Compound; Symmetry; Functional; Remark; NaI–LiI mixing energy (Fm-3m endmembers as reference) [meV/atom]
NaLi3I4; Pm-3m, #221; LDA (VWN); doubtful: it includes the strain energy of another functional's geometry; 21.39
Na3LiI4; Pm-3m, #221; PBEsol; doubtful: the cell and its end members may not have kept one structure; 17.77